First-principles data

| Compound | System | Method | Remark | Rh-O distance in the transition state (breaking bond) [Å] | O-H distance in the transition state (forming bond) [Å] | Magnitude of the transition state's imaginary frequency (rigid slab) [cm-1] | Net Bader charge on the adsorbate in the transition state [e] | Zero-point correction to the forward barrier [eV] |
|---|---|---|---|---|---|---|---|---|
| reaction Rh(acac)(cod)* + H* → Rh(cod)* + Hacac* on Rh(211) precovered with 11.2 H per nm² | 1.78 nm² cell, Hacac: acetylacetone (enol), acac: acetylacetonate, cod: 1,5-cyclooctadiene | rev-vdW-DF2 | the barrier may be too high, as the path starts above the reactants' lowest state; the barrier may be too low, as DFT didn't follow the whole path; DFT didn't follow the whole path | 2.09 | 1.38 | 842 | 0.06 | 0.01 |